Within GGA-PBEsol, the (100) surface plane of Li₂TlMnBr₆ (lithium thallium manganese bromide) (space group P1̄) (15.6-Å-thick slab) (remark: doubtful: the cells may differ in a second way, such as a distortion that only some of them made, so their differences needn't come from the stated change) is found to have an ionization potential of 6.0 eV.

The (100) surface plane of Zr₂VSi₂ (zirconium vanadium silicide) (space group P4/mbm) (13.3-Å-thick slab) was studied in r²SCAN, where its surface energy γ equals 2.2 J/m2.

Within GGA-PBEsol, a V(Ta)⁰ center in Ta₂Pt₉Ni intermetallic (space group P4/mmm) (supercell of 24 atoms) is found to have a density of states within about 0.4 eV of the Fermi energy of 0.976 states/eV per atom, a spin polarization ratio near the Fermi energy of -17.76 %, a M_tot per cell of 2.41 μB and a highest spin magnetic moment among all atomic sites of 0.806 μB.

A Sb(S) center (site 3 of 5) in Sn₄PtS₁₀ (tin platinum sulfide) (space group P3̄m1) (substituted fraction x = 1/30) was studied in GGA-PBEsol (remark: doubtful: it includes the strain energy of another functional's geometry), where its energy of substitution equals 1.8 eV.

Y₅S₇ (yttrium sulfide) (space group C2/m) was studied in GGA-PBEsol, where its density of states within about 0.4 eV of the Fermi energy equals 0.174 states/eV per atom.

Within r²SCAN, W₃Mo₄ intermetallic (space group C2/m) is found to have a shortest interatomic distance d_min of 2.734 Å.

The (010) surface plane of Hf₃Ti₂C₂N₃ (space group Imm2) (6.7-Å-thick slab) was studied in PET-OMat-S (machine-learned potential), where its surface energy γ equals 1.3 J/m2.

Within r²SCAN, a Mn(Mg) center (next to 12 Cu and 4 Mg) in SrMg₃Cu₈ intermetallic (space group P3m1) (substituted fraction x = 1/9) is found to have a density of states within about 0.4 eV of the Fermi energy of 0.353 states/eV per atom, a spin polarization ratio near the Fermi energy of -9.63 %, a M_tot per cell of 4.45 μB and a highest spin magnetic moment among all atomic sites of 4.320 μB.

The (100) surface plane of MnAu₃ intermetallic (space group I4/mmm) (8.0-Å-thick slab) was studied in GGA-PBEsol, where its average nearest-neighbor distance equals 2.791 Å, its film thickness t from the outermost nuclear positions equals 6.005 Å and its shortest interatomic distance d_min equals 2.775 Å.

Within GGA-PBEsol, Zn substituting for Al in Ca2GaAl (space group Cmcm) (1 in 8) is found to have a density of states within about 0.4 eV of the Fermi energy of 0.613 states/eV per atom.

A Si(Ge) center (site 3 of 3) in Sr₂Pt₃ZnGe₄ (strontium platinum zinc germanide) (space group C222) (substituted fraction x = 1/12) was studied in HSE (remark: doubtful: it includes the strain energy of another functional's geometry), where its energy of substitution equals -0.1 eV.

Within PBEsol+DMFT, Na2MgCoF6 (space group R3) is found to have a maximum long-time d-shell magnetic moment in the paramagnetic phase of 2.929 μB and a maximum equal-time d-shell moment of 2.941 μB.